First-principles data

[DFT-PBEsol] Ag2TaAsO6 [R-3]: theoretical smallest direct gap = 1.354 eV
[DFT (r2SCAN)] GeSi2O6 [C222], at 6 GPa: electron effective mass = 0.55 m₀
[DFT-PBEsol] SrTi2SnO6 [Fm-3m]: atomic volume = 11.9 Å^3/atom
[DFT-PBE] Ti2MnPd20C6 [Fm-3m]: ΔEf = 0.23 eV/atom